Computed values

crystal & space group & system & functional & remark & result \\
\hline
perovskite BaTiO$_3$ with 1 Y substituting for Ti and 1 H interstitial per 8 formula units & - & most stable configuration found, fully relaxed, P1 symmetry, pseudocubic a ≤ b ≤ c & LDA & not checked against measurements; the cell is polar, so this may be a frozen ferroelectric's response; includes local shifts around the defects & polarization P from ionic displacements and formal charges 21.9 μC cm⁻² \\
bare Ru(0001) & - & gain peak (mostly the N-H stretch of NH bonded to three Ru) in the infrared difference spectrum (after less before, reacting groups only, field normal to the surface, 20 cm-1 line width) of the step NH2* → NH* + H* (earlier: NH2 is adsorbed alone), 1.0 nm² cell & r2SCAN+rVV10 & such values missed their lab check in r2SCAN+rVV10; the product may have lower forms & harm. freq. 3441 cm^-1 \\
rutile O$_2$Ti & #136 & Ni dopant on a Ti site (Ni$_\text{Ti}$), charge -2, S = 1, approximately D2h symmetry & DD-PBE0 on HSE06 geometries & - & sum of Ni atomic spin populations 1.66 electrons; sum of O atomic spin populations 0.24 electrons; sum of Ti atomic spin populations 0.10 electrons \\
S-adsorbed Rh(111) (θ = 5.4 S/nm², initially adsorbate-free surface) & - & lateral cell area of 0.75 nm² & r2SCAN+rVV10 & r2SCAN+rVV10's magnetism here may be an artefact & avg. Bader charge of S(ads) (fcc hollow, bound to 3 Rh) -0.27 e; mean S–Rh bond distance for S adsorbed in an fcc hollow and coordinated to 3 Rh 2.249 angstrom \\
beta-Ga$_2$O$_3$ & - & Be dopant on a Ga site (Be$_\text{Ga}$), charge 0, spin 1/2, on the Ga site with 4 O at a mean 1.84 Å, about Cs symmetry, nucleus: Ga with 4 O at 1.82 to 1.86 Å, 3.24 Å from the atom with the most spin & HSE06 & the isotropic part lacks core polarization & isotropic hf interaction constant a of ⁶⁹Ga -2.22 MHz; ⁶⁹Ga anisotropic hyperfine parameter b (A∥ = a + 2b) 0.48 MHz \\
solid Fe(C17H31Si)2 (C17H31Si has SMILES CC(C)[Si]([C-]1C=CC(C)(C)C=C1)(C(C)C)C(C)C) & - & molecular crystal, space group P$\bar{1}$, Z = 2 in the primitive cell & rev-vdW-DF2 & - & dens. 1.168 g cm⁻³ \\
NbSi$_2$ & #180 & Ru dopant on a Si site (Ru$_\text{Si}$) & optB86b-vdW on r2SCAN geometries & not checked against measurements & defect formation energy of dissolved Ru, chemical potentials fixed by bulk Ru and bulk Si 1.84 eV \\
(0001)-oriented GaN with NH$_2$ (θ = 0.75) and NH$_3$ (θ = 0.25) preadsorbed on separate top Ga atoms, plus HF adsorbed at an areal density of 3.8 × 10¹⁴ cm⁻² & - & removal of one surface atom as GaF3(g), lateral cell area of 1.05 nm² & HSE06//r2SCAN+rVV10 & not checked against measurements; an upper bound; the polar slab has an unscreened field & lowest-energy removal cost among the sites examined, any ligands taken off the surface 7.02 eV \\